According to PBEsol on rescaled r2SCAN geometries, a freestanding 1.16 nm (111) film of TaC in Fm-3m (9 atomic layers, both faces Ta-terminated, 300 K, current along [1-21]) (remark: not checked against measurements) has a ballistic-limit G/W of 6.07 G₀/nm, a ballistic conductance per unit area of 0.408 ×10¹⁵ S/m², a ballistic G/A as a fraction of the bulk value of 0.365 and a conductivity relative to bulk at the same constant relaxation time of 0.159.

According to RPBE on rescaled r2SCAN geometries, a freestanding 1.05 nm (001) film of Ni2Si in Pnma (18 atomic layers, both faces Ni-terminated and cut 0.64 Å above the next Si layer) (remark: this method missed its lab check on elements' work functions) has a work function Φ of 4.49 eV.

At the r2SCAN+rVV10//rev-vdW-DF2 level, the dissociation step Ti(CH3)Cl3(a) → TiCl3(a) + CH3(a) on the Si-terminated C49-TiSi2(021) slab (bulk cell with a < c < b) (remark: the same calculation in rev-vdW-DF2 missed its lab check; an adsorbed state has a lower form, perhaps behind a barrier; DFT didn't follow the whole path) shows a forward barrier E_a,fwd, referenced to the adsorbed reactant of 0.43 eV.

At the r2SCAN+rVV10//rev-vdW-DF2 level, CH3CHCH adsorbed on Ir(100) (remark: the same calculation in rev-vdW-DF2 missed its lab check; some starts fell apart, so it may be short-lived) shows a formation energy referenced to gas-phase CH4 and H2 of 1.53 eV.

At the HSE06 level, substitutional Hg on the Mg site (Hg_Mg) in rock-salt MgO (charge -1, spin 1/2, about Oh symmetry, nucleus: Hg with 6 O at 2.36 Å, part of the defect and with the most spin) (remark: the isotropic part lacks core polarization) shows an isotropic ¹⁹⁹Hg hyperfine coupling a of 25292 MHz and an anisotropic ¹⁹⁹Hg hyperfine constant b (A∥ = a + 2b) of 0.00 MHz.

According to r2SCAN+rVV10 + transition-state theory with a kT/h prefactor, a non-defective Hf–O bond near the amorphous HfO2/1L-WSe2 interface (2.4 Å into the amorphous HfO2 from interface 1, total charge 0, reaction: Hf-O + HF → Hf-F + H-O) (remark: one path at one site in one model; not checked against measurements) has a log₁₀ of the forward reaction rate (s⁻¹) including zero-point energy at 125 °C of -0.1, a log₁₀ of the forward reaction rate (s⁻¹) including zero-point energy at 400 °C of 5.5, a common logarithm of the zero-point-corrected back-reaction rate in s⁻¹ at 125 °C of -4.0 and a common logarithm of the zero-point-corrected back-reaction rate in s⁻¹ at 400 °C of 3.1.

At the r2SCAN level, the P–Mg complex (P_C–Mg_Si) in 4H-SiC in P6_3mc (4H polytype, charge -1, C3v symmetry, local vibrational mode: the 3rd highest of 5, mostly of atoms other than the defect's Mg, 2-fold degenerate, in a phonon gap) shows a kinetic energy fraction of the mode localized on a C neighbor at 2.57 Å from the defect Mg of 0.20, a mode KE fraction on one C at 2.04 Å from defect Mg (max. of 3 values) of 0.16, a kinetic energy fraction of the mode localized on the 2nd largest contributor of the 3 C neighbors at 2.04 Å from the defect Mg of 0.14, a kinetic energy fraction of the mode localised on the 3rd largest contributor of the 3 C neighbours at 2.04 Å from the defect Mg of 0.13, a mode kinetic energy fraction on the defect Mg of 0.09 and a fraction of the mode's kinetic energy on a nearby Si atom (larger contribution of 2 such atoms) of 0.03.

According to HSE06-D3(BJ)//r2SCAN+rVV10, the reaction SnH* + F* + SiH4(g) → SnH2* + SiH3F(g) at a top Sn atom (originally bonded to 6 F) on SnF4(001) surface (1.65 nm² cell) (remark: not checked against measurements; a state may be metastable) has a reaction energy of the ligand's uptake of -0.80 eV.

At the r2SCAN with HSE06 band edges level, substitutional Mn on the Hf site (Mn_Hf) in ZrHfO4 in P-1 (an ordered alloy, in the growth that favours it most, with chemical potentials relative to the elements of -4 eV for Mn and -9.21 eV for Hf) (remark: not checked against measurements) shows an energy of formation for net charge +1 with the electron chemical potential at the VBM of 0.66 eV, an energy of formation for net charge 0 with the electron chemical potential at the VBM of 1.31 eV, an energy of formation for net charge -1 with the electron chemical potential at the VBM of 3.67 eV, an energy of formation for net charge -2 with the electron chemical potential at the VBM of 6.68 eV and a defect formation energy at mid-gap of 0.98 eV.

At the DD-PBE0 on HSE06 geometries level, the Hf–Hf complex (Hf_La–Hf_La) in hexagonal La2O3 in P-3m1 (charge +1, spin 1/2, about C1 symmetry, nucleus: La with 7 O at 2.38 to 2.73 Å, 3.99 Å from the atom with the most spin) (remark: this charge is never the stable one; the isotropic part lacks core polarization) shows a ¹³⁹La Fermi contact hyperfine coupling of 23.1 MHz and a ¹³⁹La dipolar hyperfine term A_dip (A∥ = A_iso + 2A_dip) of -0.49 MHz.

According to r2SCAN, polar orthorhombic HfO2 (space group 29) with cation-site La at 6.25% and compensating O vacancies on 1.56% of the O sublattice (clamped to the polar phase's (111) plane at -3% biaxial strain, in its own lowest orientation, one quasi-random Hf30La2O63 cell) (remark: not checked against measurements) has a shortest lattice parameter of the pseudocubic cell of 5.030 angstrom, a b_pc (a_pc ≤ b_pc ≤ c_pc) of 5.074 angstrom and a longest pseudocubic lattice constant of 5.218 angstrom.

At the HSE06 level, an O vacancy with added 2 H near the interface of amorphous ZrO2 on amorphous SiO2 (1.2 Å into the amorphous ZrO2 from interface 1) (remark: one site in one model; this method missed its lab check) shows a Fermi level above the amorphous ZrO2 VBM at which charge states +2 and 0 have equal formation energy of 3.45 eV.

At the LAK on r2SCAN geometries level, a Zn atom (bonded to 4 O; 3.08 Å from the defect) at an O vacancy (charge 0; the missing O was bonded to 3 Ga; nearest metals Ga at 1.4 Å, Ga at 1.6 Å, Ga at 2.0 Å, Ga at 2.8 Å and Zn at 3.1 Å) in amorphous Ga-Zn oxide (Ga:Zn = 5:1) (remark: such values missed their lab check; a learned potential made the glass) shows a nuclear quadrupole coupling constant C_Q of ⁶⁷Zn of -26.2 MHz.

At the r2SCAN+rVV10 level, rock salt AlN with Be on 8.33% of the cation sites and Ge on 8.33% of the cation sites (stress-free, one quasi-random Al40Be4Ge4N48 cell) (remark: this method missed its lab check) shows a total energy relative to the wurtzite structure of 388.7 meV per formula unit.

According to ωB97M-V/SMD//B3LYP-D4, aqueous Ge-O scission with H3PO4 as the etching species (Ge(OH)3-OSiH3 cluster for SiGe oxide) (4 further explicit waters, etchant at 1 mol/L, associative path) (remark: this method missed its lab check) has a Gibbs energy of activation at 25 °C taken as the largest increase from the reactants or any preceding minimum of 49.3 kJ/mol, a decadic logarithm of the Eyring–Polanyi rate per bond in s⁻¹ at 25 °C with etchant at 1 mol dm⁻³ of 4.2 and a log_10 of the second-order transition-state theory rate constant per bond in M⁻¹ s⁻¹ (25 °C, dilute limit) of 4.2.

At the LAK on r2SCAN geometries level, an O atom (bonded to 3 In and 1 Zn; 3.60 Å from the defect) at an O vacancy (charge 0; the missing O was bonded to 2 Ga and 1 Zn; nearest metals Ga at 1.5 Å, Ga at 1.7 Å, Zn at 2.1 Å, Ga at 3.2 Å and In at 3.5 Å) in amorphous In-Ga-Zn oxide (In:Ga:Zn = 10:1:1) (remark: such values missed their lab check; a learned potential made the glass; it may ionize in a larger cell) shows a C_Q (e²qQ/h) of ¹⁷O of -1.34 MHz.

At the RPBE level, Mo5Si3 in I4/mcm (W5Si3-type structure, in tension along [100], other stresses relaxed) shows a σ_true at 1% tensile strain of 3.17 GPa, a σ_true at 2.5% tensile strain of 7.37 GPa, a σ_true at 5% tensile strain of 13.0 GPa, a σ_true at 7.5% tensile strain of 17.0 GPa, a σ_true at 10% tensile strain of 19.8 GPa and a σ_true at 12.5% tensile strain of 21.4 GPa.

According to r2SCAN, the (211) surface of SrO in Fm-3m (15.8 Å slab, with a stepped cut in a cell of 7.30 × 8.94 Å, for the O atom 1.10 Å below the outermost atom) (remark: may depend on the slab's thickness) has a q_Bader of -1.50 e and a minimum O-Sr distance of 2.256 angstrom.

At the HSE06 ΔSCF level, an added O atom (bonded to 4 Ga at 2.00 to 2.09 Å; 1.3 Å into the GaN from the interface at the Ga face (0001) of GaN) at an N vacancy with added O (charge +1; 1.3 Å into the GaN from the interface at the Ga face (0001) of GaN) in a stack of SiO2 on the polar faces of GaN (remark: atoms' shifts narrowly missed their lab check; one small model of the interface; includes this model's interface dipole) shows a core-level shift (CLS) of O 1s from its mean binding energy inside the pristine (defect-free) amorphous SiO2 of 0.67 eV.

According to harmonic transition-state theory on rev-vdW-DF2, the reaction Ta(CH3O)5(NH)* → Ta(CH3O)4(NH)* + CH3O* on N-terminated ε-TaN(10-11) (remark: this method missed its lab check on barriers) has a log10 of the rate constant of the forward reaction in s⁻¹ at 200 °C of 11.6, a log10 of the rate constant of the forward reaction in s⁻¹ at 300 °C of 11.8, a log10 of the rate constant of the forward reaction in s⁻¹ at 400 °C of 11.9 and a 300 °C reverse rate constant per site at unit coverages, log10(k/s⁻¹) of -0.6.

According to r2SCAN+rVV10, Mg_4 cluster on the clean TiC(100) surface (lowest form found, unreacted with the surface) (remark: this method missed its lab check; a much lower form may have been missed) has a binding energy per atom relative to isolated adatoms (positive = bound) of 0.48 eV, an E_detach (one atom to an isolated adatom) of 0.74 eV, an energy per atom relative to the bulk metal of 0.17 eV, a binding energy per atom relative to free atoms (positive = bound) of 1.64 eV and an energy to split into supported clusters of 2 and 2 atoms of 0.86 eV.

According to r2SCAN ΔSCF on r2SCAN+rVV10 geometries, a surface N atom (bonded to 3 H and Al; donating 2 H bonds to F, donating an H bond to N; 0.1 Å above the adsorbate-free surface's top heavy atom) beside intact adsorbed WF6 on AlN(10-10) surface with every topmost Al capped by one NH2 and every topmost N by one H (coverage 1.08 per nm²) (remark: its lab check passed, but had no case like this; at best metastable, as a reacted form is lower; a bond of the surface opens) has a N 1s BE (vs. E_vac of the adsorbate-free surface, one-point calibration to experiment) of 404.21 eV, a N 1s chemical shift referenced to the substrate's own N 1s line of 3.35 eV, an initial-state part of BE(N 1s) − BE(substrate N 1s) of 1.89 eV and a final-state (screening) contribution to the N 1s binding energy shift from the substrate line of 1.46 eV.

According to r2SCAN+rVV10, a shorted capacitor of wurtzite AlN (0001) on Pt(111) and under Ti-ended TiN(111) (8 cation planes thick, fcc Pt and rock-salt TiN strained to fit the film, abrupt single-domain model, polarized toward the top interface, planes counted from the interface that the polarization points away from) (remark: not checked against measurements; an electrode reconstructed) has a layer-averaged cation Bader charge (cation layer 7) of 2.40 e and a layer-averaged cation Bader charge (cation layer 8) of 1.48 e.

According to r2SCAN, Y,V:HfO2, orthorhombic Pbcn, 6.25% Y + 6.25% V on cation sites (stress-free, one quasi-random Hf28Y2V2O64 cell) (remark: not checked against measurements) has an energy difference from the polar Pca2_1 phase, E − E(Pca2_1) of -1.7 meV per formula unit.

According to r2SCAN+rVV10 on r2SCAN geometries, one impact of a neutral 5 eV F atom on clean Si(100) (p(2×2), buckled dimers) (incident along the normal, aimed at a point 0.1 Å from the highest Si atom, on a line that passes 0.10 Å from Si at the top and 1.82 Å from Si 1.4 Å below the top, slab at 0 K, at the moment of the greatest force on the projectile) (remark: not checked against measurements; one trajectory, not a mean) has a system potential energy measured from that of the unperturbed target and the free projectile of 1.43 eV.

According to RPBE, Co substituted on the Al site at the Al3Sc (L1₂) Σ3 (112)[1-10] symmetric tilt boundary (0.61 solute atoms per nm²) (remark: not checked against measurements) has a segregation energy from the same sort of site in bulk Al3Sc (negative if bound) at the most stable site of -0.24 eV.

According to LAK on r2SCAN geometries, an O atom (bonded to 2 In and 2 Zn; 3.30 Å from the defect) at an O vacancy (charge 0; the missing O was bonded to 2 In and 2 Zn; nearest metals In at 1.6 Å, In at 1.9 Å, Zn at 2.3 Å, Zn at 2.7 Å and Zn at 2.9 Å) in amorphous multicomponent oxide with In, Ga and Zn cations in a mole ratio of 5:1:6 (remark: such values missed their lab check; a learned potential made the glass) has a C_Q (e²qQ/h) of ¹⁷O of 2.64 MHz.

At the LAK on r2SCAN geometries level, a Ga atom (bonded to 5 O at 1.87 to 2.05 Å) in amorphous In-Ga oxide (In:Ga = 1:2) (defect-free, quenched sample 7) (remark: such values missed their lab check; a learned potential made the glass) shows a quadrupole interaction constant C_Q of the ⁷¹Ga nucleus of -7.2 MHz.

According to r2SCAN+rVV10, a vacuum-separated ZrO2 (010) slab containing 6 cation planes and constructed from the non-centrosymmetric orthorhombic structure (space group Pca2_1) (polar axis c, 2×1 cell, bare, doped with 1 Al for Zr and 1 interstitial H per 54 Å² cell, dopants in the middle layers) (remark: not checked against measurements; the k-mesh can miss a band edge) has a depth of the valence band maximum below the higher of the two surface vacuum levels of 8.09 eV, an IE (lower-E_vac face) of 8.00 eV, an E_vac − E_CBM at the surface with the higher vacuum level of 4.41 eV, an E_EA on the low-vacuum-level side of the slab of 4.32 eV and a calculated band-gap energy (counting any surface states) of 3.68 eV.

According to r2SCAN-D4/SMD//B3LYP-D4, the aqueous cleavage of the Si-N bond of Si(OPO(OH)2)(OH)2-NHSiH3 (a cluster model of nitride in phosphoric acid) by HF2⁻ with NH4⁺ (3 further explicit waters, etchant at 1 mol/L, its parts already together, associative path) (remark: this method missed its lab check; ωB97M-V's Si-N barriers are far below those from measured etch rates) has a Gibbs energy of activation at 25 °C taken as the largest increase from the reactants or any preceding minimum of 18.1 kJ/mol and a log10 k (Eyring, per bond, k in s⁻¹, 25 °C, 1 M preassociated etchant) of 9.6.

At the HSE06 ΔSCF on r2SCAN geometries level, a Ga atom (with a share of the trapped electrons; neighbours O at 1.84, 1.90 and 1.94 Å; nearest metal Ga at 2.42 Å; 1.64 Å from the defect) at an O vacancy (charge 0; the missing O was bonded to 3 Ga; nearest metals Ga at 1.5 Å, Ga at 1.6 Å, Ga at 2.3 Å, In at 3.5 Å and Ga at 3.7 Å) in amorphous In-Ga oxide (In:Ga = 1:5) (remark: not checked against measurements; a learned potential made the glass) shows a Ga 2p XPS binding energy shift vs. the mean over Ga atoms in the defect-free film of -0.31 eV.

According to r2SCAN-D4/SMD//B3LYP-D4 with no outer waters, the aqueous conversion of [Y(C2H4NO2)2(H2O)4]⁺ (dodecahedral, singlet, ligand bound by 2 amine N and 2 carboxyl O) to [Y(C2H4NO2)2(H2O)5]⁺ (capped square antiprismatic, singlet, ligand bound by 2 amine N and 2 carboxyl O) (balanced by liquid water; ligand, in any protonation state: glycinate) (remark: not checked against measurements) has a standard Gibbs energy change at 25 °C of 18.1 kJ/mol.